Compound, Symmetry, Functional, Remark, Energy of mixing from AuAl and AgAl in the P4/nmm structure [meV/atom]
AgAu₃Al₄, I4mm, PET-OMAD-S (machine-learned potential), doubtful: the cell and its end members may not have kept one structure, 3.471